DFT results

Formula	Space group	System	Functional	Remark	Result
Cu2SiO3(110) surface	Cmc21	14.0 Å thick	DFT (LDA)	doubtful: it includes the strain energy of another functional's geometry	E_surf 0.71 J/m2
Ga3Y2LaIn3	Amm2	-	SCAN	-	DOS near E_F (about ±0.4 eV) 0.532 states/eV per atom
Ga4Mn3	R-3m	-	PET-OMat-S (machine-learned potential)	-	K_0 67 GPa
In5As2Sb3	Cm	-	HSE12	-	electron band mass 0.02 m_e
AlNiRuMn(110) surface	F-43m	8.2 Å thick	DFT (PBEsol)	-	total magnetic moment per atom 0.87 Bohr magnetons per atom
Al4Ni2Mn	R-3m	neutral manganese vacancy, 28-atom host supercell	r²SCAN+rVV10	-	DOS near E_F (about ±0.4 eV) 0.318 states/eV per atom; spin polarisation near the Fermi level 2.18 %; total spin moment m_s of the cell 9.038 μ_B; max. atomic spin moment m_s 3.228 μ_B
GaRh7	Fm-3m	neutral gallium vacancy, in the gallium-rich limit, using a cell of 32 atoms	DFT (r2SCAN)	-	energy of formation 3.19 eV
Au3In2Bi	Cmcm	(010) surface, 3.8 Å film	DFT (LDA)	-	vacuum work function 4.16 eV
GeS2(100) surface	Fdd2	6.4 Å thick	DFT (PBEsol)	-	electron affinity χ 4.27 eV
Ga3NiBa	I4mm	-	GAM	doubtful: it includes the strain energy of another functional's geometry	heat of formation -0.21 eV/atom
α-MnSO4	-	-	PBEsol0	-	total magnetic moment per atom 0.83 Bohr magnetons per atom
CdRb2FCl3	Immm	-	HSE12s	doubtful	directionally averaged hole effective mass (harmonic mean) 1.874 m_e
BiFeSc4	C2/c	-	SevenNet-l3i5 (machine-learned potential)	-	cell volume per atom 22.2 Å³ per atom
CdI2-type NiO2	-	cadmium at the nickel position, Cd doping level: 16.7%	LDA (VWN)	-	calculated E_gap (HOMO-LUMO) 0.173 eV
TlCuTiTe3	P21/m	(010) surface, 7.8 Å film	r²SCAN+SOC	-	VBM depth below vacuum 5.05 eV
NbGa	I41/amd	(001) surface, 14.8 Å film	DFT (PBEsol)	-	DOS near E_F (about ±0.2 eV) 0.628 states/eV per atom
Mn2Rh3Ge	Cmmm	(010) surface, 6.4 Å film	hybrid DFT (HSE06)	doubtful: it includes the strain energy of another functional's geometry	E_surf 1.78 J/m2
Rh2MgSi(110) surface	Fm-3m	8.4 Å thick	DFT (LDA)	-	vacuum work function 4.63 eV
MgLa2Pt3Sn4	C222	Zn substituting for Sn (site 3 of 3), 1 in 12	DFT (r2SCAN)	-	lattice parameter a 6.398 Å; b lattice parameter 6.391 Å; c 11.25 Å; mean dopant–neighbour distance over the 5 closest atoms 2.593 Å; lattice volume change on a per-atom basis -0.944 %
PtMo12Ge3	Pmmm	neutral molybdenum vacancy (site 3 of 5), 32-atom host supercell	HISS	-	DOS near E_F (about ±0.4 eV) 0.481 states/eV per atom
BiAgTe2	R-3m	antimony at the tellurium position, substituted fraction x = 1/14	N12	-	ΔE_sub 0.67 eV
SnC7	P-43m	-	hybrid DFT (HSE06)	-	calculated electronic band gap 2.44 eV
Na4SeS3	P3m1	-	DFT (PBEsol)	doubtful	direction-averaged optical dielectric constant 4.772; mean long-wavelength refractive index 2.184
AgCsO	I4/mmm	-	DFT (r2SCAN)	-	heat of formation -0.87 eV/atom
Pd2MgCa2(010) surface	Immm	11.7 Å thick	DFT (r2SCAN)	-	nearest-neighbor distance averaged over all atoms 2.757 Å; z_max − z_min of the slab's atomic positions 10.93 Å; shortest nearest-neighbor distance 2.591 Å
scheelite SrWO4	I41/a	(101) surface, 14.8 Å film	DFT (r2SCAN)	-	E_surf 0.66 J/m2
Ni5Pd4Fe2	C2/m	-	MACE-MPA-0 (machine-learned potential)	-	cell volume per atom 12.9 Å³ per atom
Hg2Zn3Se3Te2	Cm	(010) surface, 6.3 Å film	DFT (r2SCAN)	-	electron affinity χ 3.95 eV
Al9Pd13	P-3m1	gold at the palladium position (site 1 of 4), substituted fraction x = 1/26	DFT (r2SCAN)	-	lattice parameter a 8.364 Å; c 5.413 Å; mean dopant–neighbour distance over the 14 closest atoms 2.899 Å; lattice volume change on a per-atom basis 0.280 %
TlAuBr4	C2/m	two-dimensional crystal, layer count 1	DFT (r2SCAN)	-	calculated E_g (direct) 1.195 eV
SnMg2GeN4	Pc	-	hybrid DFT (HSE06)	-	density 4.829 g cm⁻³; nearest-neighbor distance averaged over all atoms 1.935 Å; lattice parameter a 5.314 Å; b lattice parameter 5.702 Å; c 8.557 Å; lattice parameter β (conventional cell) 128.3 degrees
TiPdP	-	(001) film, about 11 Å thick (on the ordered crystal's own axes)	DFT (PBEsol)	-	calculated electronic band gap 0.00 eV